Computed values

cerium iron nickel silicide (CeFe2Ni2Si) in Cmmm, no. 65
functional: r2SCAN
theoretical E<sub>g</sub>: 0.00 eV

K3AlBi2 in Ibam
functional: HSE06
theoretical E<sub>g</sub>: 0.83 eV

W<sub>4</sub>MnB<sub>5</sub> in Cmcm, #63
functional: r2SCAN
theoretical E<sub>g</sub>: 0.00 eV

Cs<sub>2</sub>BaP<sub>2</sub>O<sub>7</sub> in C2, #5
functional: HSE06
theoretical E<sub>g</sub>: 6.49 eV